{"compound": "amorphous SiO2 surface model (OH coverage = 4.1 nm⁻²)", "system": "band of the antisymmetric C-H stretch of CH3 bonded to O (the higher in wavenumber of 2 such; 3 modes per cell) at the reacting site after the step O-H* + O-Hf(OMe)3* → (O)2Hf(OMe)2* + MeOH (earlier: Hf(OMe)4 monomer binds at O-H and loses OMe as MeOH), computational cell 1.5 nm² in area", "method": "PBEsol", "remark": "not checked against measurements; one small patch, and a learned potential made the glass; the product may have lower forms", "infrared intensity (per cell, field normal to the surface) [km/mol]": 9.2}